First-principles data

1. Be5Cd2Hg3Te10 [#5]: r2SCAN+rVV10 density 6.43 g/cm³, energy above competing phases 15 meV/atom, cohesive energy 2.84 eV/atom
2. Mo2RePt3 [Pmma]: DFT (PBEsol) density 18.04 g/cm³, energy above competing phases 74 meV/atom, states at Fermi level 0.75 per eV per atom
3. Au2Hg7Nb2Pb5S4 [#156]: DFT (r2SCAN) density 10.47 g/cm³, energy above competing phases 87 meV/atom, cohesive energy 2.80 eV/atom, states at Fermi level 0.46 per eV per atom
4. CdSiTe3 [C2221]: r2SCAN+rVV10 density 5.14 g/cm³, energy above competing phases 19 meV/atom, cohesive energy 2.95 eV/atom